* wurtzite AlN co-doped with Ga (8.33% of cation sites) and Lu (8.33% of cation sites), fully relaxed, single Al40Ga4Lu4N48 SQS: r²SCAN+rVV10 average volume per cation 21.77 Å^3, ratio of the c to the a lattice parameter 1.595, ū (cell-averaged internal parameter) 0.3827
* zinc-blende-type Al0.83Sc0.17N alloyed with In at a cation fraction of 8.33%, fully relaxed, single Al36Sc8In4N48 SQS: r²SCAN+rVV10 average volume per cation 22.74 Å^3
* h-BN-like Ga0.75Sc0.25N with 16.7% B substitution on the cation sublattice, layers constrained to be planar, fully relaxed, single Ga28Sc12B8N48 SQS: r²SCAN+rVV10 average volume per cation 22.50 Å^3, ratio of the c to the a lattice parameter 1.492
* layered hexagonal (held flat) AlN with Mg on 25% of the cation sites and Ta on 12.5% of the cation sites, clamped to the wurtzite phase's (0001) plane at +3% biaxial strain, one quasi-random Al30Mg12Ta6N48 cell: r²SCAN+rVV10 average volume per cation 20.59 Å^3, ratio of the c to the a lattice parameter 1.306, average in-plane stress (positive = tensile, negative = compressive) -10.9 GPa
* cubic (zinc blende) AlN with 8.33% cation substitution by Ca and 8.33% anion substitution by O, fully relaxed, single Al44Ca4N44O4 SQS: r²SCAN+rVV10 average volume per cation 21.65 Å^3
* monoclinic (P21/c) HfO2 with Mg on 3.12% of the cation sites and compensating vacancies on 1.56% of the O sites, clamped to the polar phase's (111) plane at -1% biaxial strain, in its own lowest orientation, one quasi-random Hf31MgO63 cell: r²SCAN+rVV10 (remark: the monoclinic phase is strongly distorted) average volume per cation 34.46 Å^3, average in-plane stress (positive = tensile, negative = compressive) 0.1 GPa
* (Zn, Si) co-doped layered hexagonal Al0.75Sc0.25N with 8.33% Zn and 8.33% Si on the cation sites, layers held flat, fully relaxed, single Al28Sc12Si4Zn4N48 SQS: r²SCAN+rVV10 average volume per cation 21.27 Å^3, ratio of the c to the a lattice parameter 1.262
* vacancy-compensated Mg-doped Pca2₁ ZrO2, Mg on 3.12% of cation sites and vacancies on 1.56% of O sites, Zr31MgO63 SQS (one configuration), (111) film strained biaxially by +3%, collective polarization reversal, anions crossing the cation planes, Pbcm-mediated: r²SCAN+rVV10 (remark: the polar phase is strongly distorted) transition-state cell volume normalised by the number of cation sites 34.52 Å^3, theoretical band-gap energy (at the transition state) 3.9 eV
* Hf0.5Zr0.5O2 (Pca2₁) doped with Sn at 6.25% of the cation sublattice, zero external stress, single Hf15Zr15Sn2O64 SQS cell, lowest-lying free (unconstrained) switching path found, 32-f.u. cell: r²SCAN+rVV10 transition-state cell volume normalised by the number of cation sites 33.20 Å^3, theoretical band-gap energy (at the transition state) 4.4 eV
* gadolinium-doped wurtzite AlN (16.7% of cation sites), (0001) film under 0% biaxial strain, one quasirandom Al40Gd8N48 supercell, lowest of the unconstrained polarization-reversal paths found, 48 f.u. reversed: r²SCAN+rVV10 (remark: 4f levels left out) transition-state cell volume normalised by the number of cation sites 23.44 Å^3, axial ratio c/a of the saddle-point configuration 1.610, theoretical band-gap energy (at the transition state) 3.3 eV
* rock salt Al0.67Sc0.33N with Si on 18.8% of the cation sites and compensating vacancies on 6.25% of the cation sites, stress-free, one quasi-random Al20Sc16Si9N48 cell: r²SCAN+rVV10 average volume per cation 18.69 Å^3
* Ge-doped polar orthorhombic (Pca2_1) Hf0.5Zr0.5O2 with Ge on 3.12% of the cation sites and uncompensated vacancies on 3.12% of the O sites, stress-free cell, one SQS of composition Zr16Hf15GeO62, uniform +P to -P reversal, polar ↔ spacer layers: r²SCAN+rVV10 (remark: another path to the same state is lower) transition-state cell volume normalised by the number of cation sites 36.42 Å^3, theoretical band-gap energy (at the transition state) 1.8 eV
* tetragonal (P42/nmc) ZrO2 with In on 6.25% of the cation sites and compensating vacancies on 1.56% of the O sites, clamped to the polar phase's (111) plane at 0% biaxial strain, in its own lowest orientation, one quasi-random Zr30In2O63 cell: r²SCAN+rVV10 average volume per cation 33.72 Å^3, average in-plane stress (positive = tensile, negative = compressive) 0.7 GPa
* zinc-blende-type GaN alloyed with Sc at a cation fraction of 20.8%, fully relaxed, single Ga38Sc10N48 SQS: r²SCAN+rVV10 average volume per cation 23.82 Å^3
* ZrO2 (Pca2₁) doped with Ti at 6.25% of the cation sublattice, film orientation (111), +1% biaxial strain, Zr30Ti2O64 simulation cell, one quasi-random structure: r²SCAN+rVV10 average volume per cation 34.01 Å^3, average polar distortion amplitude per anion, measured from the fluorite positions 0.260 Å, average in-plane stress (positive = tensile, negative = compressive) 2.6 GPa
* polar orthorhombic (Pca21) Hf0.5Zr0.5O2 with Al on 6.25% of the cation sites and W on 3.12% of the cation sites, fully relaxed, single Zr15Hf14Al2WO64 SQS: r²SCAN+rVV10 average volume per cation 33.17 Å^3, average polar distortion amplitude per anion, measured from the fluorite positions 0.253 Å
* calcium-doped wurtzite ZnO (25% of cation sites), zero external stress, single Zn36Ca12O48 SQS cell, lowest-lying free (unconstrained) switching path found, 48-f.u. cell: r²SCAN+rVV10 transition-state cell volume normalised by the number of cation sites 25.79 Å^3, axial ratio c/a of the saddle-point configuration 1.506, theoretical band-gap energy (at the transition state) 1.9 eV
* HfO2 (polar orthorhombic, No. 29) doped with La on 6.25% of cation sites and F on 3.12% of anion sites, zero external stress, single Hf30La2O62F2 SQS cell, lowest-lying free (unconstrained) switching path found, 32-f.u. cell: r²SCAN+rVV10 transition-state cell volume normalised by the number of cation sites 33.72 Å^3, theoretical band-gap energy (at the transition state) 4.8 eV
* antipolar orthorhombic (Pbca) HfO2 doped with 37.5 cat.% Ti, fully relaxed, single Hf20Ti12O64 SQS: r²SCAN+rVV10 average volume per cation 30.93 Å^3
* Pbca ZrO2 with 6.25% Sn cation-site substitution and 1.56% uncompensated O-site vacancies, fully relaxed, single Zr30Sn2O63 SQS: r²SCAN+rVV10 average volume per cation 33.67 Å^3
* layered hexagonal (held flat) AlN with In on 33.3% of the cation sites, clamped to the wurtzite phase's (0001) plane at +3% biaxial strain, one quasi-random Al32In16N48 cell: r²SCAN+rVV10 average volume per cation 22.46 Å^3, ratio of the c to the a lattice parameter 1.393, average in-plane stress (positive = tensile, negative = compressive) -10.3 GPa
* vacancy-compensated Ba-doped Pca2₁ ZrO2, Ba on 3.12% of cation sites and vacancies on 1.56% of O sites, film orientation (111), 0% biaxial strain, Zr31BaO63 simulation cell, one quasi-random structure: r²SCAN+rVV10 average volume per cation 34.20 Å^3, average polar distortion amplitude per anion, measured from the fluorite positions 0.292 Å, average in-plane stress (positive = tensile, negative = compressive) -0.2 GPa
* Ga-doped, O-deficient tetragonal Hf0.5Zr0.5O2 (P42/nmc) with Ga on 12.5% of cation sites and compensating vacancies on 3.12% of O sites, on a (111) polar-phase template at +2% epitaxial strain, in its own energetically favored orientation, one Hf14Zr14Ga4O62 quasirandom configuration: r²SCAN+rVV10 (remark: the tetragonal cell is distorted, and is tetragonal only on average) average volume per cation 33.72 Å^3, average in-plane stress (positive = tensile, negative = compressive) 4.2 GPa
* HfO2 (Pca2₁) doped with Ce at 6.25% of the cation sublattice, (001) film under +2% biaxial strain, one quasirandom Hf30Ce2O64 supercell, lowest of the unconstrained polarization-reversal paths found, 32 f.u. reversed: r²SCAN+rVV10 transition-state cell volume normalised by the number of cation sites 34.78 Å^3, theoretical band-gap energy (at the transition state) 2.3 eV